Computed values

r2SCAN+U shifted to the HSE06 gap run on inverse spinel nickel gallium oxide [Imma, No. 74] finished: lowest photon energy with direct absorption coefficient α_dir ≥ 1 μm⁻¹ = 3.90 eV, theoretical blueshift of the absorption onset from the bandgap = 0.31 eV, lowest photon energy with direct absorption coefficient α_dir ≥ 10 μm⁻¹ = 4.73 eV, direct optical absorption coefficient α at λ = 589 nm = 0.00 per μm, ideal solar cell efficiency for a 0.5 μm thick absorber with direct absorption only = 0.3 %
r2SCAN shifted to the HSE06 gap run on Ca2LuSbO6 [C2/m, No. 12] finished: lowest photon energy with direct absorption coefficient α_dir ≥ 1 μm⁻¹ = 5.73 eV, theoretical blueshift of the absorption onset from the bandgap = 0.19 eV, lowest photon energy with direct absorption coefficient α_dir ≥ 10 μm⁻¹ = 6.31 eV, direct optical absorption coefficient α at λ = 589 nm = 0.00 per μm, ideal solar cell efficiency for a 0.5 μm thick absorber with direct absorption only = 0.0 %
r2SCAN+rVV10 shifted to the HSE06 gap run on Fr2RbH3 [I4/mmm, No. 139] finished: lowest photon energy with direct absorption coefficient α_dir ≥ 1 μm⁻¹ = 3.03 eV, theoretical blueshift of the absorption onset from the bandgap = 0.00 eV, lowest photon energy with direct absorption coefficient α_dir ≥ 10 μm⁻¹ = 3.65 eV, direct optical absorption coefficient α at λ = 589 nm = 0.00 per μm, ideal solar cell efficiency for a 0.5 μm thick absorber with direct absorption only = 4.2 %
r2SCAN shifted to the HSE06 gap with spin–orbit coupling run on Bi2MoO6 [I-42m, No. 121] finished: lowest photon energy with direct absorption coefficient α_dir ≥ 1 μm⁻¹ = 3.32 eV, theoretical blueshift of the absorption onset from the bandgap = 0.02 eV, lowest photon energy with direct absorption coefficient α_dir ≥ 10 μm⁻¹ = 3.57 eV, direct optical absorption coefficient α at λ = 589 nm = 0.00 per μm, ideal solar cell efficiency for a 0.5 μm thick absorber with direct absorption only = 2.0 %
r2SCAN+U shifted to the HSE06 gap run on magnesium manganese orthosilicate olivine finished: lowest photon energy with direct absorption coefficient α_dir ≥ 1 μm⁻¹ = 5.46 eV, theoretical blueshift of the absorption onset from the bandgap = 0.91 eV, lowest photon energy with direct absorption coefficient α_dir ≥ 10 μm⁻¹ = 6.43 eV, direct optical absorption coefficient α at λ = 589 nm = 0.00 per μm, ideal solar cell efficiency for a 0.5 μm thick absorber with direct absorption only = 0.0 %
r2SCAN+U+rVV10 shifted to the HSE06 gap run on CsRb2FeCl5 [I4/mcm, No. 140] finished: lowest photon energy with direct absorption coefficient α_dir ≥ 1 μm⁻¹ = 4.07 eV, theoretical blueshift of the absorption onset from the bandgap = 0.38 eV, lowest photon energy with direct absorption coefficient α_dir ≥ 10 μm⁻¹ = 5.58 eV, direct optical absorption coefficient α at λ = 589 nm = 0.00 per μm, ideal solar cell efficiency for a 0.5 μm thick absorber with direct absorption only = 0.0 %
r2SCAN shifted to the HSE06 gap run on Cs3PmSb2O6 [P-3m1] (remark: 4f levels left out) finished: lowest photon energy with direct absorption coefficient α_dir ≥ 1 μm⁻¹ = 3.94 eV, theoretical blueshift of the absorption onset from the bandgap = 0.01 eV, lowest photon energy with direct absorption coefficient α_dir ≥ 10 μm⁻¹ = 4.30 eV, direct optical absorption coefficient α at λ = 589 nm = 0.00 per μm, ideal solar cell efficiency for a 0.5 μm thick absorber with direct absorption only = 0.0 %
r2SCAN shifted to the HSE06 gap run on NaGaSiS4 [Cmcm, No. 63] finished: lowest photon energy with direct absorption coefficient α_dir ≥ 1 μm⁻¹ = 3.58 eV, theoretical blueshift of the absorption onset from the bandgap = 0.61 eV, lowest photon energy with direct absorption coefficient α_dir ≥ 10 μm⁻¹ = 4.87 eV, direct optical absorption coefficient α at λ = 589 nm = 0.00 per μm, ideal solar cell efficiency for a 0.5 μm thick absorber with direct absorption only = 1.0 %